1. Ca2Al3O6 (space group I-43m, No. 217): r2SCAN, quasi-harmonic to first order direction-averaged linear expansion coefficient αL(300 K) computed with the r2SCAN functional 3.8 10⁻⁶/K, average linear thermal expansion coefficient from 300 to 1000 K calculated with r2SCAN 5.5 10⁻⁶/K, r2SCAN Grüneisen parameter γ at 300 K 0.34, αV BT (300 K, r²SCAN) 0.59 MPa/K
2. Mg3Nb2O8 (space group C2/m, No. 12): r2SCAN, quasi-harmonic to first order direction-averaged linear expansion coefficient αL(300 K) computed with the r2SCAN functional 7.6 10⁻⁶/K, average linear thermal expansion coefficient from 300 to 1000 K calculated with r2SCAN 9.3 10⁻⁶/K, r2SCAN Grüneisen parameter γ at 300 K 0.99, αV BT (300 K, r²SCAN) 2.55 MPa/K
3. lutetium scandium oxide (space group R-3, No. 148): r2SCAN, quasi-harmonic to first order direction-averaged linear expansion coefficient αL(300 K) computed with the r2SCAN functional 6.4 10⁻⁶/K, average linear thermal expansion coefficient from 300 to 1000 K calculated with r2SCAN 7.7 10⁻⁶/K, r2SCAN Grüneisen parameter γ at 300 K 1.26, αV BT (300 K, r²SCAN) 3.28 MPa/K
4. zinc-blende aluminium arsenide (space group F-43m, No. 216): r2SCAN, quasi-harmonic to first order direction-averaged linear expansion coefficient αL(300 K) computed with the r2SCAN functional 4.5 10⁻⁶/K, average linear thermal expansion coefficient from 300 to 1000 K calculated with r2SCAN 5.3 10⁻⁶/K, r2SCAN Grüneisen parameter γ at 300 K 0.63, αV BT (300 K, r²SCAN) 1.01 MPa/K [experiment: linear thermal expansion coefficient 5.2 10⁻⁶/K (sphalerite, 300 to 1100 K, mean, from lattice parameter data), Grüneisen parameter 0.66 (high-temperature value, thermal expansion)]
5. calcite-type gallium orthoborate: r2SCAN, quasi-harmonic to first order direction-averaged linear expansion coefficient αL(300 K) computed with the r2SCAN functional 6.0 10⁻⁶/K, average linear thermal expansion coefficient from 300 to 1000 K calculated with r2SCAN 7.6 10⁻⁶/K, r2SCAN Grüneisen parameter γ at 300 K 1.25, αV BT (300 K, r²SCAN) 3.64 MPa/K
6. hafnium(IV) oxide (space group Pbcn, No. 60): r2SCAN, quasi-harmonic to first order direction-averaged linear expansion coefficient αL(300 K) computed with the r2SCAN functional 2.5 10⁻⁶/K, average linear thermal expansion coefficient from 300 to 1000 K calculated with r2SCAN 3.6 10⁻⁶/K, r2SCAN Grüneisen parameter γ at 300 K 0.55, αV BT (300 K, r²SCAN) 1.43 MPa/K [experiment: HfO2 (phase not stated): linear thermal expansion coefficient 6.5 10⁻⁶/K (298 to 573 K, typical insulator ceramic)]
7. BeB2O4 (space group P-1, No. 2): r2SCAN, quasi-harmonic to first order direction-averaged linear expansion coefficient αL(300 K) computed with the r2SCAN functional 3.0 10⁻⁶/K, average linear thermal expansion coefficient from 300 to 1000 K calculated with r2SCAN 5.7 10⁻⁶/K, r2SCAN Grüneisen parameter γ at 300 K 0.85, αV BT (300 K, r²SCAN) 2.25 MPa/K
8. Be3Al2Si6O18 (space group P6/mcc): r2SCAN, quasi-harmonic to first order direction-averaged linear expansion coefficient αL(300 K) computed with the r2SCAN functional 0.3 10⁻⁶/K, average linear thermal expansion coefficient from 300 to 1000 K calculated with r2SCAN 1.9 10⁻⁶/K, r2SCAN Grüneisen parameter γ at 300 K 0.09, αV BT (300 K, r²SCAN) 0.18 MPa/K [experiment: linear thermal expansion coefficient 2 10⁻⁶/K (beryl), Grüneisen parameter 0.09 (beryl, 298 K)]
9. FeCoB2 (space group Pmc21, No. 26): r2SCAN, quasi-harmonic to first order direction-averaged linear expansion coefficient αL(300 K) computed with the r2SCAN functional 8.9 10⁻⁶/K, average linear thermal expansion coefficient from 300 to 1000 K calculated with r2SCAN 11.0 10⁻⁶/K, r2SCAN Grüneisen parameter γ at 300 K 1.79, αV BT (300 K, r²SCAN) 6.94 MPa/K
10. Bi2O3 (space group Fd-3m): r2SCAN+rVV10, quasi-harmonic to first order direction-averaged linear expansion coefficient αL(300 K) computed with the r2SCAN functional 13.5 10⁻⁶/K, average linear thermal expansion coefficient from 300 to 1000 K calculated with r2SCAN 14.0 10⁻⁶/K, r2SCAN Grüneisen parameter γ at 300 K 0.81, αV BT (300 K, r²SCAN) 1.61 MPa/K [experiment: Bi2O3 (α, P21/c): linear thermal expansion coefficient 14 10⁻⁶/K (298 to 1003 K, mean)]
11. TiTaCoNi (space group F-43m): r2SCAN, quasi-harmonic to first order direction-averaged linear expansion coefficient αL(300 K) computed with the r2SCAN functional 5.5 10⁻⁶/K, average linear thermal expansion coefficient from 300 to 1000 K calculated with r2SCAN 5.7 10⁻⁶/K, r2SCAN Grüneisen parameter γ at 300 K 1.08, αV BT (300 K, r²SCAN) 3.10 MPa/K
12. Ru7B3 (space group P63mc): r2SCAN, quasi-harmonic to first order direction-averaged linear expansion coefficient αL(300 K) computed with the r2SCAN functional 6.3 10⁻⁶/K, average linear thermal expansion coefficient from 300 to 1000 K calculated with r2SCAN 7.1 10⁻⁶/K, r2SCAN Grüneisen parameter γ at 300 K 1.84, αV BT (300 K, r²SCAN) 5.83 MPa/K